Crystal  Case  Functional  Remark  Result
conversion of adsorbed NiCl2 and adsorbed SiI3 into adsorbed NiCl and adsorbed SiClI3 on Si-terminated NiSi2(111)  -  rev-vdW-DF2  this method puts whole depositions too far uphill  energy of reaction with all species adsorbed separately 0.34 eV
the reaction Al(CH3)3Cl* + Rh(PF3)2* → Rh(CH3)(PF3)2* + Al(CH3)2Cl* on Al/Rh-terminated RhAl(110)  -  optB88-vdW//rev-vdW-DF2  this method puts whole depositions too far uphill; a pose with a barely broken bond is lower  energy of reaction with all species adsorbed separately -0.11 eV
amorphous SiO2 surface bearing 4.1 OH groups per nm²  reaction O-[C2H6ClSi]* + MoCl5 → O-MoCl4* + [C2H6ClSi]Cl at a full inhibitor layer of dichlorodimethylsilane (bound by SiMe2Cl2 + H* → SiC2H6Cl* + HCl; 2.8 per nm²), cell footprint 1.45 nm²  rev-vdW-DF2//r²SCAN+rVV10  not checked against measurements; one patch of a glass that a learned potential made; the slab has a lower form  adsorbed-product state energy with respect to the isolated reactants -0.15 eV; reaction energy to the fully separated products, referenced to the separated reactants 0.27 eV
H-transfer step from adsorbed CCOH to the Rh(211) surface, CCOH* → CCO* + H*  -  rev-vdW-DF2  not checked against measurements  energy of reaction with all species adsorbed separately -0.13 eV
amorphous Al2O3 surface bearing 7.2 OH groups per nm²  reaction [C2H5O]* + MoCl5 → Cl* + [C2H5O]MoCl4 at a full inhibitor layer of ethanol (bound by EtOH + OH* → C2H5O* + H2O; 5.4 per nm²), cell footprint 1.11 nm²  r²SCAN+rVV10  not checked against measurements; one patch of a glass that a learned potential made; the slab has a lower form  reaction energy to the fully separated products, referenced to the separated reactants -0.47 eV
AlH3I(ads) + TiI3(ads) → TiHI3(ads) + AlH2I(ads) on Al-terminated γ-TiAl(110)  -  rev-vdW-DF2  this method puts whole depositions too far uphill; a bond is so stretched that an adsorbate may be little more than its pieces  energy of reaction with all species adsorbed separately -0.21 eV
reaction cyclo[C(CCH2)CHCHCHCH]* → cyclo[C(C)CHCHCHCH]* + CH2* on Ni-terminated δ-Ni2Si(100) (axes b < a < c)  -  rev-vdW-DF2  not checked against measurements  energy of reaction with all species adsorbed separately 0.80 eV
hydroxylated (-111) surface of monoclinic ZrO2, with 4.5 bridging OH groups per nm²  reaction O-H* + HfCpCl3 → O-HfCl3* + CpH (HfCpCl3 = trichloro(cyclopentadienyl)hafnium), cell footprint 1.33 nm²  optB88-vdW//r²SCAN+rVV10  not checked against measurements  adsorbed-product state energy with respect to the isolated reactants -2.14 eV; reaction energy to the fully separated products, referenced to the separated reactants -1.70 eV; desorption energy of the gaseous by-product 0.44 eV
SiCl3CH3* → CH3* + SiCl3* on HfSi(210) (Si-term., b < c < a)  -  r²SCAN+rVV10//rev-vdW-DF2  not checked against measurements  energy of reaction with all species adsorbed separately -0.55 eV
amorphous HfO2 surface bearing 6.7 OH groups per nm²  reaction OH* + tBuCOOH → O2CtBu* + H2O (tBuCOOH = pivalic acid), cell footprint 1.19 nm²  ωB97M-V//r²SCAN+rVV10  not checked against measurements; one patch of a glass that a learned potential made; other bonds change too  adsorbed-product state energy with respect to the isolated reactants -1.74 eV; reaction energy to the fully separated products, referenced to the separated reactants -0.65 eV; desorption energy of the gaseous by-product 1.09 eV
clean Ru(0001) surface  reaction Si(nPr)(OMe)3 → Si(nPr)(OMe)2* + OMe* (Si(nPr)(OMe)3 = trimethoxy(propyl)silane), cell footprint 1.01 nm²  r²SCAN+rVV10  not checked against measurements  energy of the adsorbed products relative to the separated reactants, with surface annealing -2.34 eV
clean Cu(111) surface  reaction SiH2I2 → SiH2I* + I*, cell footprint 0.88 nm²  r²SCAN+rVV10  not checked against measurements  adsorbed-product state energy with respect to the isolated reactants -2.66 eV
decomposition CH2CHC* → CHCHC* + H* over Si-terminated PtSi(011), indexed with b < a < c  -  optB88-vdW//rev-vdW-DF2  not checked against measurements  energy of reaction with all species adsorbed separately 0.45 eV
surface reaction AlH_ad → Al_ad + H_ad on the Al termination of Al3Ti(110)  -  optB88-vdW//rev-vdW-DF2  this method puts whole depositions too far uphill  energy of reaction with all species adsorbed separately 0.07 eV
reaction Si2H6* + Cl* → SiH3SiH2* + HCl* on Si-terminated C54-TiSi2(111) precovered with 10.3 Cl per nm²  1.36 nm² of surface per periodic cell  optB88-vdW//rev-vdW-DF2  not checked against measurements; the surface itself rearranges; the layer rearranges into a lower form than its reference; an adsorbed state may be short-lived; it may split as it lands; the layer rearranges into a higher form than its reference, and a lower one may exist; the layer has a lower arrangement that the search missed; may include a further rebuilding of the surface  energy of reaction with all species adsorbed separately 0.37 eV
clean Mo(110) surface  reaction Ru(dmbd)(CO)3 → Ru(dmbd)(CO)2* + CO* (Ru(dmbd)(CO)3 = tricarbonyl(2,3-dimethylbutadiene)ruthenium), cell footprint 1.12 nm²  optB88-vdW//r²SCAN+rVV10  not checked against measurements  energy of the adsorbed products relative to the separated reactants, with surface annealing -4.84 eV
Si4O5N2 glass  reaction Si-N + H2O → Si-OH + H-N of one molecule with one Si-N bond, at one 1.84 Å bond picked for a low transition state and for a low product, with the attacked Si bonded to 3 O and 1 N, and the leaving N to 3 Si at angles of 110° and 142° to the bond  r²SCAN on r²SCAN+rVV10 geometries  the same calculation in r2SCAN+rVV10 missed its lab check on reaction energies; a learned potential made the glass  reaction energy ΔE referenced to the isolated molecule and the bare glass, negative if favorable -2.39 eV
reaction Ni(tmeda)* → Ni* + tmeda* on Ni(111)  tmeda: tetramethylethylenediamine  RPBE//rev-vdW-DF2  this method puts whole depositions too far uphill  energy of reaction with all species adsorbed separately 1.50 eV
bare rutile-phase SnO2(110) slab  etch step HF(g) → F (on 1 Sn) + H (on 1 O) (HF splitting its H-F bond, starting over Sn and O), simulation cell with a 1.29 nm² cross-section parallel to the surface  rev-vdW-DF2//r²SCAN+rVV10  not checked against measurements; sensitive to the slab's thickness  reaction energy ΔEr from the isolated reactants to the product -1.93 eV
reaction EtCpH* → (EtCp)* + H* on Si-terminated CoSi2(111)  EtCpH: 1-ethylcyclopentadiene  optB88-vdW//rev-vdW-DF2  not checked against measurements  energy of reaction with all species adsorbed separately 0.05 eV
Ir(111) with 8.8 O per nm² on its terrace  etch step *IrO + *O → IrO2(g) (the Ir is an adatom, and takes O from the terrace), 1.02 nm² cell  RPBE//r²SCAN+rVV10  not checked against measurements; the open-shell product is less sure  ΔE_rxn (to separated products) 0.72 eV
*Al(CH3CH(CH2)CH3)2Cl → *Al(CH3CH(CH2)CH3)2 + *Cl on IrAl(110) (Al/Ir termination)  -  r²SCAN+rVV10//rev-vdW-DF2  this method puts whole depositions too far uphill; an adsorbate has partly split  energy of reaction with all species adsorbed separately 0.14 eV
bare TiN(100)  reaction [C4H9S]* + MoOF4 → F* + [C4H9S]MoOF3* at a full inhibitor layer of butanethiol (bound by BuSH → C4H9S* + ½ H2; 5.6 per nm²), less one molecule per cell,, 1.78 nm² cell  optB88-vdW//r²SCAN+rVV10  not checked against measurements; the reference layer relaxed to a lower form  reaction energy to the fully separated products, referenced to the separated reactants 0.43 eV
reaction Al(CH3CH(CH2)CH3)2(CH3O)* → Al(CH3CH(CH2)CH3)(CH3O)* + CH3CH(CH2)CH3* on Al-terminated Al3Ta(110)  -  RPBE//rev-vdW-DF2  this method puts whole depositions too far uphill; a bond is so stretched that an adsorbate may be little more than its pieces  energy of reaction with all species adsorbed separately -0.10 eV